{"formula": "Ni2GaAl2", "sg": "P3m1", "case": "(11-20) surface, 6.0 Å film", "xc": "LDA", "E_vac − EF [eV]": 4.78}
{"formula": "AgIn", "sg": "C2/m", "case": "(100) surface, 12.0 Å film", "xc": "PBE", "E_vac − EF [eV]": 4.10}
{"formula": "WTa2(010) surface", "sg": "Fmmm", "case": "11.5 Å film", "xc": "PBEsol", "E_vac − EF [eV]": 4.90}
{"formula": "NiCu2(100) surface", "sg": "C2/m", "case": "3.8 Å film", "xc": "PBE", "E_vac − EF [eV]": 4.77}
{"formula": "PdCo2Si6(10-10) surface", "sg": "P-3m1", "case": "9.8 Å film", "xc": "r2SCAN", "E_vac − EF [eV]": 5.03}
{"formula": "HfZrN(100) surface", "sg": "Cmmm", "case": "11.2 Å film", "xc": "AM05", "E_vac − EF [eV]": 2.94}
{"formula": "HfCoSi(110) surface", "sg": "F-43m", "case": "10.2 Å film", "xc": "rev-vdW-DF2", "E_vac − EF [eV]": 4.17}
{"formula": "Ta3Ge4Si2", "sg": "C2", "case": "(001) surface, 20.0 Å film", "xc": "optB86b-vdW", "E_vac − EF [eV]": 4.49}
{"formula": "Nb3CN2(010) surface", "sg": "Immm", "case": "8.9 Å film", "xc": "PBE", "E_vac − EF [eV]": 3.29}
{"formula": "Co2PtAl(110) surface", "sg": "Pmmm", "case": "8.5 Å film", "xc": "PBEsol", "E_vac − EF [eV]": 4.97}
{"formula": "ordered Hf0.5Ti0.5Ge0.5Si1.5(100) surface", "sg": "C2", "case": "8.6 Å film", "xc": "LDA", "E_vac − EF [eV]": 4.34}
{"formula": "BiSbTe3", "case": "Hg substituting for Sb in a sheet, 1 in 4", "xc": "PBEsol", "E_vac − EF [eV]": 5.08}
{"formula": "elemental silicon-II(001) surface", "case": "12.4 Å film", "xc": "RPBE", "E_vac − EF [eV]": 4.54, "measured": "Si (Fd-3m): work function 4.8 eV (single crystal, (001) face, clean 2x1 reconstructed surface, doping below 1e18 cm-3, photoemission yield spectroscopy)"}
{"formula": "Fe3NiP2(100) surface", "sg": "Pmn21", "case": "7.0 Å film", "xc": "WC", "E_vac − EF [eV]": 4.56}
{"formula": "HfZrTaSe6", "case": "sheet", "xc": "PBE", "E_vac − EF [eV]": 4.94}
{"formula": "TiMg(110) surface", "sg": "Pm-3m", "case": "7.1 Å film", "xc": "PBEsol", "E_vac − EF [eV]": 4.20}
{"formula": "HfPdSi(010) surface", "sg": "Pnma", "case": "5.8 Å film", "xc": "PBEsol", "E_vac − EF [eV]": 4.43}
{"formula": "Ag2CuAl(010) surface", "sg": "Cm", "case": "4.4 Å film", "xc": "PBEsol", "E_vac − EF [eV]": 4.38}
{"formula": "NbSiC2(11-20) surface", "sg": "P63mc", "case": "8.0 Å film", "xc": "PBE", "E_vac − EF [eV]": 3.82}
{"formula": "MoGeSi(110) surface", "sg": "I4mm", "case": "4.6 Å film", "xc": "PBE", "E_vac − EF [eV]": 4.25}
{"formula": "Re3Ni(0001) surface", "sg": "P63/mmc", "case": "4.4 Å film", "xc": "optB88-vdW", "E_vac − EF [eV]": 5.08}
{"formula": "delta-Al3Ni2(0001) surface", "case": "9.8 Å film", "xc": "PW91", "E_vac − EF [eV]": 3.86}
{"formula": "ordered NbAs0.5P0.5(010) surface", "sg": "Imm2", "case": "5.2 Å film", "xc": "PBE", "E_vac − EF [eV]": 4.40}
{"formula": "ZrRe2", "sg": "P63/mmc", "case": "(10-10) surface, 13.7 Å film", "xc": "PBE", "E_vac − EF [eV]": 3.88}